DFT results

Within PBEsol ΔSCF on r²SCAN geometries, B on Si's site next to O on N's site in beta-Si3N4 [P63/m] (charge 0, on the N site with 3 Si at 1.73 Å, atom: Si with 1 O at 1.65 Å and 3 N at 1.73 Å, 1.6 Å from the defect) (remark: such values missed their lab check; the frozen core may make Si's shifts 10 to 20% too large) is found to have a Si 2p core-electron binding energy shift (ΔCEBE) relative to the pristine lattice of 0.28 eV. Within r²SCAN+rVV10//rev-vdW-DF2, the reaction AlHCl* → AlCl* + H* on Ir(111) (remark: this method puts whole depositions too far uphill; a bond is so stretched that an adsorbate may be little more than its pieces) is found to have a surface reaction energy ΔE, each adsorbate in its own cell of 0.12 eV. Within r²SCAN+rVV10//rev-vdW-DF2, NH3 adsorbed on Ru(0001) precovered with 1.3 (Cp) per nm² (1.59 nm² cell) (remark: the same calculation in rev-vdW-DF2 missed its lab check on clean surfaces; the clean surface's cell may differ in width) is found to have an adsorption energy relative to that on the clean surface (positive = destabilized) of 0.17 eV. Within rev-vdW-DF2//r²SCAN+rVV10, EtSH adsorbed on 4H-SiC(0001), with one OH on each top Si atom (coverage 1.02 per nm², intact) (remark: not checked against measurements; an idealized termination) is found to have an Ead (negative values indicate attraction to the surface) of -0.33 eV. Within r²SCAN-D4//ωB97X-D3(BJ), the gas-phase dissociative electron attachment e⁻ + ZrCl3(NHMe) → ZrCl2(NHMe)⁻ + Cl (remark: not checked against measurements) is found to have a thermodynamic threshold (T = 0 K) of 4.35 eV. polar orthorhombic (Pca21) ZrO2 with Ba on 3.12% of the cation sites and compensating vacancies on 1.56% of the O sites ((001) film at -1% biaxial strain, one quasi-random Zr31BaO63 cell, lowest unconstrained path found for polarization reversal in 32 formula units) was studied in HSE06 on r²SCAN+rVV10 geometries, where its theoretical electronic band gap (at the transition state) equals 5.31 eV. [MoO3(C2H2O3)]²⁻ dissolved in water (distorted trigonal bipyramidal, singlet, ligand bound by 1 alcohol O and 1 carboxyl O; ligand, in any protonation state: glycolate) was studied in B3LYP-D4/C-PCM with no outer waters, where its ZPE equals 139.5 kJ/mol and its CN of Mo equals 5. Ir in an interstitial position (Ir_i) in Si (charge 0, spin 1/2, about Cs symmetry, nucleus: Si with 4 Si at 2.35 to 2.36 Å, 8.12 Å from the atom with the most spin, mean of 2 alike) was studied in r²SCAN on HSE06 geometries, where its net spin within the atom's Voronoi cell equals 0.012 electrons.